Computed values

Compound; Symmetry; Theory; Remark; E_form [eV/atom]
CdLuAsS; R3m; PET-MAD-S 1.6 (machine-learned potential); -; -1.0
CuAuSn; P4/nmm; LDA; -; 0.0
PdBaGe₃; I4mm, #107; r²SCAN; -; -0.6
ScCu₃S₄; Cmmm, #65; HSE; -; -0.7
ordered In₀.₅Al₀.₅Ag₃; P4/mmm, #123; HSE; doubtful: it includes the strain energy of another functional's geometry; 0.0
AgAu₂Si; R3̄m, #166; LDA; -; 0.0
SnHgSTe; C2/m, #12; GGA-PBEsol; -; -0.2
Pt₂Ru₄WTa; C2/m, #12; PET-MAD-S 1.6 (machine-learned potential); -; -0.3